compound	symmetry	case	functional	result
Y<sub>3</sub>ZrRh<sub>4</sub>	P4/mmm	neutral Y vacancy defect (14-fold site), supercell size: 32 atoms	HISS	near-Fermi-level density of states (DOS, window half-width ≈ 0.4 eV) 0.388 states/eV per atom
VIr<sub>3</sub>	Pm-3m	Ti on the Ir site, substitution level 1/24	HSE06	near-Fermi-level density of states (DOS, window half-width ≈ 0.4 eV) 0.395 states/eV per atom
CaY<sub>2</sub>Te<sub>3</sub>	P-3m1	neutral Te vacancy defect (next to 6 Y), supercell size: 24 atoms	PBEsol+SOC	near-Fermi-level density of states (DOS, window half-width ≈ 0.4 eV) 0.496 states/eV per atom
Nb<sub>3</sub>MnSe<sub>6</sub>	P6<sub>3</sub>22	S on the Se site, substitution level 1/24	r²SCAN	near-Fermi-level density of states (DOS, window half-width ≈ 0.4 eV) 0.379 states/eV per atom; spin polarisation near the Fermi level 40.39 %; total spin moment per cell 17.33 μ_B; largest single-site spin moment (m<sub>max</sub>) 4.328 μ_B
Sr2Pt4NiSi3	P-4m2	neutral Pt-on-Si antisite (4-fold site), 30-atom cell	HSE06	near-Fermi-level density of states (DOS, window half-width ≈ 0.4 eV) 0.407 states/eV per atom
Ir<sub>2</sub>Rh	P4/mmm	-	r²SCAN	near-Fermi-level density of states (DOS, window half-width ≈ 0.4 eV) 1.020 states/eV per atom
Y<sub>2</sub>Co<sub>12</sub>P<sub>7</sub>	P-6	Sc on the Y site (15-fold site), substitution level 1/4	r²SCAN+rVV10	near-Fermi-level density of states (DOS, window half-width ≈ 0.4 eV) 0.434 states/eV per atom; spin polarisation near the Fermi level 11.41 %; largest single-site spin moment (m<sub>max</sub>) 1.443 μ_B
A15 Nb<sub>3</sub>Al	-	Ag on the Al site, substitution level 1/8	HSE06	near-Fermi-level density of states (DOS, window half-width ≈ 0.4 eV) 0.931 states/eV per atom